crystal	symmetry	system	method	remark	result
Cu₂ZrAs₂	P3̄m1, no. 164	-	hybrid DFT (HSE06)	-	softest optical mode frequency at q = 0 (negative if unstable) 86.00 cm⁻¹
ScZr2MgN	P4/mmm	+2.4% biaxial strain in the (001) plane	DFT (PBEsol)	-	softest optical mode frequency at q = 0 (negative if unstable) 172.7 cm⁻¹
MgZrIrRh	F4̄3m, no. 216	fixed MgTiIrRh cell	SevenNet-l3i5 (machine-learned potential)	-	softest optical mode frequency at q = 0 (negative if unstable) 147.8 cm⁻¹
MnGaAl	P4₂/mmc, no. 131	-	HSE12s	doubtful	softest optical mode frequency at q = 0 (negative if unstable) -40.95 cm⁻¹
MoIr	P4/mmm, no. 123	-	hybrid DFT (HSE06)	-	softest optical mode frequency at q = 0 (negative if unstable) 139.8 cm⁻¹
ZrPt2Cu	I4/mmm	on the lattice of TiPt2Cu	DFT (PBEsol)	-	softest optical mode frequency at q = 0 (negative if unstable) 146.1 cm⁻¹
MgTlAsCl₆	P312, no. 149	fixed MgTlSbCl₆ cell	hybrid DFT (HSE06)	-	softest optical mode frequency at q = 0 (negative if unstable) -37.42 cm⁻¹
Hf₆NiGe₂	P6̄2m, no. 189	+1% strain applied along the [0001] axis	PET-OMAD-S (machine-learned potential)	-	softest optical mode frequency at q = 0 (negative if unstable) 91.79 cm⁻¹
ordered Cd₀.₂₅Zn₀.₇₅S₀.₅Se₀.₅	R3m, no. 160	fixed MgZn₃S₂Se₂ cell	DFT (PBEsol)	-	softest optical mode frequency at q = 0 (negative if unstable) 31.88 cm⁻¹
Zr₂TiTe₆	R3̄, no. 148	-	rVV10	-	softest optical mode frequency at q = 0 (negative if unstable) 65.89 cm⁻¹
Ti2NbSn	Cmcm	-	DFT (PBEsol)	-	softest optical mode frequency at q = 0 (negative if unstable) 94.96 cm⁻¹; EPC constant λ 0.512; electronic mean free path at room temperature 2.388 nm
ordered In₁.₅Ga₀.₅S₁.₅Se₁.₅	R3, no. 146	-	DFT (PBEsol)	-	softest optical mode frequency at q = 0 (negative if unstable) 49.25 cm⁻¹
Mg₃PtAl₃Si₂	P6̄2m, no. 189	-	PET-OMat-S (machine-learned potential)	-	softest optical mode frequency at q = 0 (negative if unstable) 137.0 cm⁻¹
InSbS₄	P2/m, no. 10	-1% strain applied along the [010] axis	r2SCAN+D3(BJ)	-	softest optical mode frequency at q = 0 (negative if unstable) 73.08 cm⁻¹
NaSrAlH6	F-43m	-	DFT (r2SCAN)	-	softest optical mode frequency at q = 0 (negative if unstable) 68.11 cm⁻¹; average high-frequency dielectric constant 3.567; static refractive index n(0) averaged over directions 1.889; optical anisotropy Δn (ne − no) 0.000
ordered Ga₀.₅Al₀.₅As₀.₇₅Sb₀.₂₅	Cmm2, no. 35	+3% strain applied along the [010] axis	DFT (r2SCAN)	-	softest optical mode frequency at q = 0 (negative if unstable) 74.85 cm⁻¹
Ga₆AsP₂Sb₃	C2/m, no. 12	-	DFT (PBEsol)	-	softest optical mode frequency at q = 0 (negative if unstable) 49.35 cm⁻¹
TaVNi2Al2	P-4m2	-	vdW-DF3-opt2	-	softest optical mode frequency at q = 0 (negative if unstable) 135.4 cm⁻¹
ordered AlSe₀.₅S₀.₅	Cm, no. 8	-	PET-OMat-S+D3(BJ) (machine-learned potential)	-	softest optical mode frequency at q = 0 (negative if unstable) 134.7 cm⁻¹
Al₂S₂Se	I4₁md, no. 109	-	PET-MAD-S 1.6 (machine-learned potential)	-	softest optical mode frequency at q = 0 (negative if unstable) 65.92 cm⁻¹; κl,avg (300 K) 5.248 W m⁻¹ K⁻¹; κL (⊥ c, 300 K) 5.002 W m⁻¹ K⁻¹; κL,c(300 K) 5.740 W m⁻¹ K⁻¹; average κL at room temperature (isotopically pure) 5.339 W m⁻¹ K⁻¹
In₄AlN₂As₃	R3m, no. 160	-	DFT (PBEsol)	-	softest optical mode frequency at q = 0 (negative if unstable) 28.68 cm⁻¹
Li2GeSSe2	Cmc21	-	DFT (PBEsol)	-	softest optical mode frequency at q = 0 (negative if unstable) 49.00 cm⁻¹; average high-frequency dielectric constant 5.653; static refractive index n(0) averaged over directions 2.377
PdCu₄	I4/m, no. 87	+2.25% strain applied along the [001] axis	MEAM (force field)	-	softest optical mode frequency at q = 0 (negative if unstable) 155.6 cm⁻¹
MoNi2	Fd-3m	-	PET-OMat-S (machine-learned potential)	-	softest optical mode frequency at q = 0 (negative if unstable) 99.33 cm⁻¹
CaSF	C2/m, no. 12	fixed BaSF cell	DFT-LDA	-	softest optical mode frequency at q = 0 (negative if unstable) -60.29 cm⁻¹
V2CuS4	Imm2	at 20 GPa	MACE-MPA-0 (machine-learned potential)	-	softest optical mode frequency at q = 0 (negative if unstable) 50.23 cm⁻¹
MnGaSi	I4/mmm, no. 139	(001) biaxial strain, ε∥ = +2%, ε⊥ = 0	DFT (r2SCAN)	-	softest optical mode frequency at q = 0 (negative if unstable) 87.18 cm⁻¹
Cs₃OI	Pm3̄m, no. 221	-	DFT-LDA	-	softest optical mode frequency at q = 0 (negative if unstable) -97.07 cm⁻¹
CsKNaSb	P3̄m1, no. 164	uniaxial ε_[112̄0] = -4.5%, ε⊥ = 0	hybrid DFT (HSE06)	-	softest optical mode frequency at q = 0 (negative if unstable) 34.99 cm⁻¹
Bi₃AsS₃Te₃	Pm, no. 6	-	r2SCAN+D3(BJ)	-	softest optical mode frequency at q = 0 (negative if unstable) -150.8 cm⁻¹
Mn	R-3m	+2% biaxial strain in the (0001) plane	DFT (r2SCAN)	-	softest optical mode frequency at q = 0 (negative if unstable) 89.02 cm⁻¹
V4CrFe	P4/mmm	+2% biaxial strain in the (001) plane, other dimensions held	DFT (r2SCAN)	-	softest optical mode frequency at q = 0 (negative if unstable) 101.4 cm⁻¹